Task: estimate the HSE result for the Be-P pair (Beᵢ–P_N) in wurtzite GaN (charge +1, spin 1/2, about Cs symmetry, nucleus: Ga with 4 N at 1.93 to 1.97 Å, 3.88 Å from the atom with the most spin) (remark: this charge is never the stable one; the isotropic part lacks core polarization).
Answer: Fermi contact term for ⁶⁹Ga 39.6 MHz and Ga-69 dipolar hyperfine constant A_dip (A∥ = A_iso + 2A_dip) 1.63 MHz

Task: estimate the LAK ΔSCF on r²SCAN geometries result for a Zn atom (neighbours O at 1.97, 2.03, 2.03, 2.12 and 2.31 Å; nearest metal Zn at 2.99 Å; 2.79 Å from the defect) at an O vacancy (charge +2; the missing O was bonded to 4 In; nearest metals In at 2.3 Å, In at 2.4 Å, In at 2.4 Å, Zn at 2.8 Å and In at 3.3 Å) in amorphous In-Ga-Zn-O (In:Ga:Zn = 1:1:2) (remark: not checked against measurements; a learned potential made the glass; includes a lasting rearrangement of the glass; without the cell's charged background, about 0.2 eV higher per unit of positive charge).
Answer: EB(Zn 2p) − ⟨EB(Zn 2p, defect-free film)⟩ 0.35 eV

Q: What does a mean-field microkinetic model on optB88-vdW//rev-vdW-DF2 (worse than guessing on published processes) give for thermal ALD of tungsten on W(110) with WOCl₄ as the precursor, followed by CH₃CH₂I and then H₂ (doses: 10 Pa for 2 s then 100 Pa for 10 s then 100 Pa for 10 s, with 5 s purges) (remark: this model missed its lab check; self-limited growth, with solid WC favoured; not yet steady)?
A: The net GPC (W, 400 °C) is 0.54 atoms/nm².

Q: What does HSE give for the S-Ca pair (S_O–Ca_Hf) in monoclinic HfO₂ (charge -1, spin 1/2, on the O site with 3 Hf at a mean 2.08 Å, about C1 symmetry, nucleus: S with 2 O at 2.35 to 2.57 Å, 3 Hf at 2.43 to 2.75 Å and 1 Ca at 2.90 Å, part of the defect and with the most spin) (remark: this charge is never the stable one; the isotropic part lacks core polarization)?
A: The ³³S Fermi contact hyperfine coupling is 27.6 MHz and the ³³S anisotropic hf interaction constant b (A_parallel = a_iso + 2b) is 62.9 MHz.